Calculated properties

Calculations on Au substituting for Ni in PtNiCuAl3 (space group R3m) (1 in 4) with optB86b-vdW (remark: doubtful: it includes the strain energy of another functional's geometry) yield a substitution energy of -0.05 eV.